crystal  case  method  remark  result
reaction Ru(EtCp)2* → Ru(EtCp)* + (EtCp)* on Ru(10-15) precovered with 5.9 NH per nm²  1.69 nm² cell  harmonic transition-state theory on r²SCAN+rVV10//rev-vdW-DF2  the same calculation in rev-vdW-DF2 missed its lab check on clean surfaces' barriers; the barrier may be too high, as the path starts above the reactants' lowest state; the layer rearranges into a higher form than its reference, and a lower one may exist; the search may have missed a lower arrangement of the layer; may be too fast, as any rise to the separated fragments isn't counted  log10 of the reactive uptake coefficient at 300 °C, excluding site blocking by the layer 0.0
reaction AlH3(N(CH3)3)* → AlH2(N(CH3)3)* + H* on Mo(110) precovered with 2.3 (Cp) per nm²  1.75 nm² cell  harmonic transition-state theory on rev-vdW-DF2  this method missed its lab check on clean surfaces' barriers; may be too fast, as any rise to the separated fragments isn't counted  log10 of the reactive uptake coefficient at 300 °C, excluding site blocking by the layer 0.0
H elimination from adsorbed Ir(hfac)(CO)₂, Ir(hfac)(CO)₂* → Ir(CF₃C(O)CC(CF₃)O)(CO)₂* + H*, on Ir(211) at an Al precoverage of 4.4 nm⁻²  1.82 nm² cell, hfac: hexafluoroacetylacetonate  harmonic transition-state theory on rev-vdW-DF2  this method missed its lab check on clean surfaces' barriers; the barrier may be too high, as the path starts above the reactants' lowest state; may be too fast, as any rise to the separated fragments isn't counted  log10 of the reaction probability per gas-surface collision at 300 °C 0.0
reaction Rh(EtCp)(cod)* → Rh(cyclo[C(CHCH3)CHCHCHCH])(cod)* + H* on Rh(100)  cod: 1,5-cyclooctadiene  harmonic transition-state theory on RPBE//rev-vdW-DF2  -  log10 of the reaction probability per gas-surface collision at 300 °C -8.1